Formula	System	Functional	Remark	Result
slab model of the orthorhombic Pca21 ZrO2 (111) surface (free-standing, 8 cation layers)	c as the polar axis, uptake of 4 H2O per surface in a 46 Å² cell	PBEsol on r²SCAN+rVV10 geometries	the same calculation in r2SCAN+rVV10 missed its lab check; includes the effect of the field from its faces' net charge	total-energy change on adsorption per H2O added to the pristine slab (negative if stabilizing) -1.122 eV
a free-standing (110) film of 6 cation layers cut from tetragonal (P42/nmc) HfO2	indexed on a 3.6 × 3.6 × 5.2 Å cell, with 1 × (3 O replaced by 2 N) on each face per 26 Å² cell	one-shot HSE06 on r²SCAN+rVV10 orbitals and geometries	not checked against measurements; it may have no barrier to the lower form; the bare film was held to its symmetry; only metastable	oxygen-to-nitrogen exchange reaction energy of the bare film with NH3, evolving H2O, per 3 O replaced by 2 N (negative when favoured) 4.278 eV; ionization energy shift with respect to the bare film (referenced to the bulk band edge, average of both faces) 0.20 eV
slab model of the orthorhombic Pca21 Hf0.5Zr0.5O2 (001) surface (free-standing, 6 cation layers)	polarization along c, alternating Hf and Zr planes, 1 Cl⁻ adsorbed on the positive surface and as many H⁺ on the negative surface per 26 Å² cell	PBEsol on r²SCAN+rVV10 geometries	not checked against measurements; rough, as the bare film leaves this phase	ΔE per surface charge pair added by HCl uptake, vs. the bare slab (negative if favorable) -1.470 eV